Calculated properties

Within DFT-PBE, rhombohedral CaGeSi (112̄0) (R3m, #160) (3.9 Å thick film) (remark: doubtful) is found to have an electron affinity of 2.93 eV.
W3MoS4Se4 (Pm) was studied in GW (G0W0 from PBE), where its computed band gap equals 1.26 eV.
Within DFT-PBE, a (110)-cut slab of TiO₂ (ca. 10 Å thick, outermost oxygen exchanged for selenium) (remark: doubtful) is found to have a density of states within about 0.2 eV of the Fermi level of 0.266 states/eV per atom.
Sr2TiSnO6 (Fm-3m) was studied in DFT-PBE, where its computed band gap equals 3.05 eV.
Within HSE06@PBE, the (100) surface of CdHgS2 (Pmn21) (6.2 Å film) is found to have a computed smallest direct gap of 2.546 eV.
A (001) film of NiCu6 (about 8 Å thick ({311} on the underlying cubic axes), with Ru for the outermost Cu) was studied in DFT-PBEsol, where its work function equals 4.91 eV.
Within DFT-PBE, N substituting for O (site 2 of 2) in GeSiO4 (C2221) (6.25% N) is found to have a net spin moment of the cell of 1 μB.
Within MACE-MPA-0 (machine-learned potential), HfZrGeSiO8 (I-4) is found to have an elastic constant C44 of 72.99 GPa, a highest zone-centre vibration of the computed cell of 795.6 cm⁻¹, an energy of mixing from Zr2GeSiO8 and Hf2GeSiO8 in the I-4 structure of 1.825 meV/atom, a Poisson's ratio (Hill average) of 0.317, a longitudinal speed of sound in a polycrystal of 7.135 km/s and a transverse speed of sound in a polycrystal of 3.696 km/s.
A neutral In vacancy (site 3 of 3) in monoclinic ordered In₀.₅Ga₀.₅As₀.₅Sb₀.₅ (Pm, #6) (relative to the pure elements, supercell of 24 atoms) was studied in MACE-MPA-0 (machine-learned potential), where its formation energy equals 1.52 eV.
Within DFT-PBE, tetragonal InBi (0 0 1) (P4/nmm, #129) (20.1 Å thick film) (remark: doubtful) is found to have a density of states within about 0.2 eV of the Fermi level of 0.294 states/eV per atom.
VAlO3 (R-3) was studied in DFT-PBEsol, where its lattice constant a equals 4.841 Å, its lattice constant c equals 13.63 Å, its density equals 4.536 g/cm³, its mean distance to the nearest neighbour equals 1.881 Å and its mean distance from Al to its 6 nearest neighbours equals 1.916 Å.
Within DFT (LDA), monoclinic InScO₃ (1 0 0) (C2/m, #12) (23.0 Å thick film) is found to have an ionization energy of 6.33 eV.
tetragonal LaNiBN (1 0 0) (P4/nmm, #129) (7.5 Å thick film) was studied in DFT-PBE, where its work function equals 2.94 eV.
monoclinic ordered PdNiSi₀.₅Ge₁.₅ (Pm, #6) (biaxially strained by +3% in the ordered crystal's own (001) plane) was studied in DFT-PBE, where its density of states within about 0.4 eV of the Fermi level equals 0.296 states/eV per atom.
orthorhombic ordered Ta₀.₄Nb₀.₆N (0 1 0) (Amm2, #38) (7.4 Å thick film) was studied in WC, where its density of states within about 0.2 eV of the Fermi level equals 0.551 states/eV per atom.
Within PBE+D3(BJ), hexagonal AgAl (P6̄m2, #187) is found to have a density of states within about 0.2 eV of the Fermi level of 0.259 states/eV per atom and a mean Fermi velocity of 9.949 10⁵ m/s.